PBEsol gives a (111)-oriented surface of Mn₃Rh (space group #221) (4.1 Å film) a DOS near EF (about ±0.2 eV) of 1.465 states/eV per atom.